DFT results

r²SCAN predicts that an ordered alloy with Al substituting for 1 of 4 Ga atoms in GaN (space group P6<sub>3</sub>mc, #186) (wurtzite structure, neutral Ga3AlN4 cell of symmetry P3m1, Al fills whole (0001) planes) (remark: good to about 1 Å³) has a volume change per Al atom relative to the pure host of -2.0 Å3.